Formula & Case & Method & Remark & Mean optical permittivity \\
\hline
monoclinic (P21/c) ZrO2 with Se on 1.56% of the anion sites & relaxed lattice, Zr32O63Se simulation cell & LDA & not checked against measurements & 5.50 \\
tetragonal (P42/nmc) ZrO2 with Gd on 3.12% of the cation sites, Ga on 3.12% of the cation sites and compensating vacancies on 1.56% of the O sites & stress-free, one quasi-random Zr30GdGaO63 cell & HSE06 & not checked against measurements & 4.67 \\
ZrO2:Li (6.25 cat%) in the monoclinic P21/c phase with compensating V_O on 4.69% of sites & unstressed, disorder represented by a single Zr30Li2O61 quasirandom cell & HSE06 & not checked against measurements & 4.34 \\
ZrO2:(Ba,Ta) in the polar Pca2₁ phase, on 3.12% and 6.25% of cation sites respectively & unstressed, disorder represented by a single Zr29Ta2BaO64 quasirandom cell & HSE06 & not checked against measurements & 4.70 \\
tetragonal (P42/nmc) ZrO2 with La on 6.25% of the cation sites, Ge on 3.12% of the cation sites and compensating vacancies on 1.56% of the O sites & stress-free, one quasi-random Zr29La2GeO63 cell & PBEsol & not checked against measurements & 5.48 \\
t-phase (P42/nmc) HfO2 with Zr dopants on 50% of cation sites filling adjacent cation planes in turn, planes normal to c in the polar phase & relaxed lattice, Hf16Zr16O64 simulation cell & r2SCAN+rVV10 & not checked against measurements & 4.94 \\
tellurium-doped ZrO2, monoclinic P21/c polymorph, 3.12% cation-site doping & unstressed, disorder represented by a single Zr31TeO64 quasirandom cell & r²SCAN & not checked against measurements & 4.91 \\
calcium-doped tetragonal Hf0.5Zr0.5O2 (space group P42/nmc) with Ca on 3.12% of its cation sites and compensating vacancies on 1.56% of its O sites & -3% biaxial strain relative to the polar phase's (001) plane, lowest-energy orientation for this phase, one Zr16Hf15CaO63 SQS cell & r²SCAN & not checked against measurements & 4.85 \\
tetragonal (P42/nmc) ZrO2 with Y on 12.5% of the cation sites and Ta on 12.5% of the cation sites & stress-free, one quasi-random Zr24Y4Ta4O64 cell & LDA & not checked against measurements & 5.48 \\
ZrO2:Fe (6.25 cat%) in the monoclinic P21/c phase with compensating V_O on 1.56% of sites & unstressed, disorder represented by a single Zr30Fe2O63 quasirandom cell & r2SCAN+rVV10 & not checked against measurements & 4.96 \\
Mo-doped polar orthorhombic (Pca2_1) ZrO2 with Mo on 6.25% of the cation sites and compensating vacancies on 3.12% of the cation sites & unstressed, disorder represented by a single Zr29Mo2O64 quasirandom cell & r²SCAN & not checked against measurements & 5.18 \\
tetragonal-phase ZrO2 with space group P42/nmc & pinned to the (101) surface mesh of the polar phase at +1% biaxial strain, own lowest-energy film orientation & r²SCAN & not checked against measurements & 5.06 \\
monoclinic (P21/c) ZrO2 with Ca on 9.38% of the cation sites and compensating vacancies on 4.69% of the O sites & stress-free, one quasi-random Zr29Ca3O61 cell & PBEsol & not checked against measurements & 5.05 \\
monoclinic ZrO2 (P21/c) alloyed with La and W at 6.25% and 3.12% of the metal sites, respectively & unstressed, disorder represented by a single Zr29La2WO64 quasirandom cell & r2SCAN+rVV10 & not checked against measurements & 4.95 \\
strontium-doped tetragonal ZrO2 (space group P42/nmc) with Sr on 3.12% of its cation sites and compensating vacancies on 1.56% of its O sites & 0% biaxial strain relative to the polar phase's (111) plane, lowest-energy orientation for this phase, one Zr31SrO63 SQS cell & r²SCAN & not checked against measurements & 5.00 \\
t-HfO2 (space group P42/nmc) with uncompensated vacancies on 4.69% of the O sublattice & relaxed lattice, Hf32O61 simulation cell & PBEsol & not checked against measurements; the cell is held, and may deform if free & 5.80 \\
zinc-doped tetragonal HfO2 (space group P42/nmc) with Zn on 9.38% of its cation sites and compensating vacancies on 4.69% of its O sites & unstressed, disorder represented by a single Hf29Zn3O61 quasirandom cell & r²SCAN & not checked against measurements; the tetragonal cell is distorted, and is tetragonal only on average & 4.61 \\
monoclinic (P21/c) ZrO2 with Ge on 12.5% of the cation sites & stress-free, one quasi-random Zr28Ge4O64 cell & PBEsol & not checked against measurements & 5.21 \\
P42/nmc tetragonal HfO2 containing 12.5% lanthanum and 6.25% tungsten on the metal sites & unstressed, disorder represented by a single Hf26La4W2O64 quasirandom cell & r²SCAN & not checked against measurements; the tetragonal cell is distorted, and is tetragonal only on average & 4.72 \\
tetragonal (P42/nmc) ZrO2 with uncompensated vacancies on 1.56% of the O sites & clamped to the polar phase's (001) plane at 0% biaxial strain, in its own lowest orientation, Zr32O63 cell & LDA & not checked against measurements & 5.80 \\
monoclinic Hf0.5Zr0.5O2 (P21/c) alloyed with Sc and Nb at 12.5% and 12.5% of the metal sites, respectively & unstressed, disorder represented by a single Hf12Zr12Sc4Nb4O64 quasirandom cell & r²SCAN & not checked against measurements & 4.89 \\
monoclinic (P21/c) HfO2 with Mg on 3.12% of the cation sites and compensating vacancies on 1.56% of the O sites & stress-free, one quasi-random Hf31MgO63 cell & LDA & not checked against measurements & 4.90 \\
monoclinic Hf0.5Zr0.5O2 (P21/c) alloyed with Gd and Ta at 12.5% and 12.5% of the metal sites, respectively & unstressed, disorder represented by a single Hf12Zr12Gd4Ta4O64 quasirandom cell & HSE06 & not checked against measurements & 4.42 \\
monoclinic Hf0.5Zr0.5O2 (P21/c) alloyed with Al and Ta at 12.5% and 12.5% of the metal sites, respectively & unstressed, disorder represented by a single Hf12Zr12Al4Ta4O64 quasirandom cell & r²SCAN & not checked against measurements & 4.66 \\
P21/c monoclinic HfO2 with cation-site Gd (3.12%) and anion-site F (1.56%) & unstressed, disorder represented by a single Hf31GdO63F quasirandom cell & r2SCAN+rVV10 & not checked against measurements & 4.54 \\
Hf0.5Zr0.5O2:Y,Ga (P21/c monoclinic), Y on 6.25% and Ga on 6.25% of cation sites, compensating vacancies on 3.12% of O sites & unstressed, disorder represented by a single Hf14Zr14Y2Ga2O62 quasirandom cell & r2SCAN+rVV10 & not checked against measurements & 4.59 \\
ZrO2:(La,Ta) in the polar Pca2₁ phase, on 12.5% and 12.5% of cation sites respectively & unstressed, disorder represented by a single Zr24La4Ta4O64 quasirandom cell & LDA & not checked against measurements & 5.53 \\
t-HfO2 (space group P42/nmc) with uncompensated vacancies on 3.12% of the O sublattice & clamping: polar-phase (111) plane at -2% biaxial strain, orientation: lowest in energy for this phase, cell: Hf32O62 & r2SCAN+rVV10 & not checked against measurements; the tetragonal cell is distorted, and is tetragonal only on average & 4.97 \\
monoclinic (P21/c) ZrO2 with Al on 12.5% of the cation sites and W on 6.25% of the cation sites & stress-free, one quasi-random Zr26Al4W2O64 cell & PBEsol & not checked against measurements & 5.23 \\
t-phase HfO2 (P42/nmc) doped with 6.25% Sc (cation-site basis) and 3.12% F (anion-site basis) & unstressed, disorder represented by a single Hf30Sc2O62F2 quasirandom cell & r²SCAN & not checked against measurements & 4.65 \\
polar orthorhombic (Pca21) HfO2 with C on 6.25% of the cation sites & stress-free, one quasi-random Hf30C2O64 cell & r²SCAN & not checked against measurements & 4.56 \\
monoclinic (P21/c) HfO2 with Y on 12.5% of the cation sites and compensating vacancies on 3.12% of the O sites, with the dopants clustered on neighbouring sites & relaxed lattice, Hf28Y4O62 simulation cell & r2SCAN+rVV10 & not checked against measurements & 4.43 \\